| crystal | system | theory | remark | net Ru growth per cycle (300 °C) [atoms/nm²] | net Ru growth per cycle (400 °C) [atoms/nm²] |
|---|---|---|---|---|---|
| thermal ALD of Ru on Ru(10-15) from Ru(Me-amd)2(CO)2, then O2, then H2 | doses: 10 Pa for 2 s then 100 Pa for 10 s then 100 Pa for 10 s, with 5 s purges, Me-amd: N,N'-dimethylacetamidinate | a mean-field microkinetic model on optB88-vdW//rev-vdW-DF2 (worse than guessing on published processes) | this model missed its lab check; every site acts as a step edge in the model; the precursor already loosens a ligand as it lands; the model has no sink for the precursor's carbon, so any that stays limits growth; self-limited growth; growth that counts as self-limited may still rise with the dose | 16 | 11 |